Crystal	Functional	Remark	Dissociation energy at 0 K [eV]
gas-phase dissociation AlMe2(OH)⁺ → AlMe2 + OH⁺	ωB97M-V//ωB97X-D3(BJ)	not checked against measurements	9.47
loss of H⁻ from gaseous FeH(CO)3⁻ to give Fe(CO)3	ωB97M-V//ωB97X-D3(BJ)	not checked against measurements; the double hybrid and the other functionals disagree; a ground state's spin is unsure	3.43
loss of H⁻ from gaseous YH2⁻ to give YH	ωB97M-V//ωB97X-D3(BJ)	not checked against measurements	2.63
gas-phase dissociation SiMe3⁺ → SiMe2 + CH3⁺	ωB97M-V//ωB97X-D3(BJ)	not checked against measurements	6.26